{"formula": "RhPtSBr5", "sg": "P-1", "case": "gap: HSE06, wavelength: 589, thickness: 500", "xc": "r²SCAN+rVV10 with independent particles and HSE06's gap", "ε∞ (IPA)": 7.64}
{"formula": "BiTlS2", "sg": "R3m", "case": "gap: HSE06, wavelength: 589, thickness: 500", "xc": "r²SCAN+rVV10 with independent particles and HSE06's gap", "ε∞ (IPA)": 11.88}